hafnium beryllium carbide Hf<sub>3</sub>Be<sub>4</sub>C<sub>5</sub> [R-3m] by r2SCAN → ρ<sub>ph</sub>(300 K) along the best-conducting direction (r2SCAN) 15.48 uOhm cm, resistivity anisotropy ρ<sub>max</sub>/ρ<sub>min</sub> (r2SCAN) 1.88, phonon contribution to the resistivity at 77 K (Ziman formula, r2SCAN meta-GGA) 1.26 uOhm cm, phonon-limited temperature coefficient of resistivity α (300 K) 0.526 % per K, electron transport lifetime τ<sub>tr</sub> at 300 K (Drude model, r2SCAN) 27.0 fs, Drude plasma frequency calculated with r2SCAN 3.14 eV
NiSmBC [P4/nmm] by r2SCAN → ρ<sub>ph</sub>(300 K) along the best-conducting direction (r2SCAN) 18.06 uOhm cm, resistivity anisotropy ρ<sub>max</sub>/ρ<sub>min</sub> (r2SCAN) 1.42, phonon contribution to the resistivity at 77 K (Ziman formula, r2SCAN meta-GGA) 1.87 uOhm cm, phonon-limited temperature coefficient of resistivity α (300 K) 0.448 % per K, electron transport lifetime τ<sub>tr</sub> at 300 K (Drude model, r2SCAN) 25.1 fs, Drude plasma frequency calculated with r2SCAN 3.12 eV
scandium zirconium carbide ScZr<sub>3</sub>C<sub>4</sub> [Pm-3m] by r2SCAN → ρ<sub>ph</sub>(300 K) along the best-conducting direction (r2SCAN) 8.52 uOhm cm, resistivity anisotropy ρ<sub>max</sub>/ρ<sub>min</sub> (r2SCAN) 1.00, phonon contribution to the resistivity at 77 K (Ziman formula, r2SCAN meta-GGA) 0.37 uOhm cm, phonon-limited temperature coefficient of resistivity α (300 K) 0.511 % per K, electron transport lifetime τ<sub>tr</sub> at 300 K (Drude model, r2SCAN) 22.7 fs, Drude plasma frequency calculated with r2SCAN 5.03 eV
Ta-Nb-Al compound TaNb<sub>6</sub>Al [R-3m] by r2SCAN → ρ<sub>ph</sub>(300 K) along the best-conducting direction (r2SCAN) 39.28 uOhm cm, resistivity anisotropy ρ<sub>max</sub>/ρ<sub>min</sub> (r2SCAN) 1.04, phonon contribution to the resistivity at 77 K (Ziman formula, r2SCAN meta-GGA) 6.68 uOhm cm, r2SCAN phonon-limited TCR at 300 K 0.357 % per K, electron transport lifetime τ<sub>tr</sub> at 300 K (Drude model, r2SCAN) 4.3 fs, Drude plasma frequency calculated with r2SCAN 5.38 eV